Computed values

Crystal & Symmetry & Method & Electronic heat capacity coefficient γ$_{el}$ [mJ/(mol K²)] \\
\hline
LiTaB4 & P6/mmm & PBEsol with the coupling to phonons & 2.01 \\
LaTh$_2$ & #164 & PBEsol with the coupling to phonons & 21.58 \\
Cr3Si-type Mo$_3$Sn & - & PBEsol with the coupling to phonons & 7.91 \\
Mg$_2$Cd & #63 & PBEsol with the coupling to phonons & 2.83 \\
Ti5ON4 & R-3m & PBEsol with the coupling to phonons & 23.58 \\
Ca$_2$TlGa & #225 & PBEsol with the coupling to phonons & 6.73 \\
Zr2Sn & P4/nmm & PBEsol with the coupling to phonons & 6.56 \\
ScGe$_2$ & #63 & PBEsol with the coupling to phonons & 3.77 \\
KYPt2As2 & P63/mmc & PBEsol with the coupling to phonons & 15.18 \\
LiIr$_3$ & #44 & PBEsol with the coupling to phonons & 9.39 \\
NaZr2Se3 & P-6m2 & PBEsol with the coupling to phonons & 16.62 \\
Li$_2$CuGe & #216 & PBEsol with the coupling to phonons & 3.20 \\
SrGa$_2$ & #191 & PBEsol with the coupling to phonons & 4.34 \\
B2 LuMg & #221 & PBEsol with the coupling to phonons & 7.71 \\
CaMg$_2$Au & #63 & PBEsol with the coupling to phonons & 5.75 \\
CsCl-type ScCu & - & PBEsol with the coupling to phonons & 4.30 \\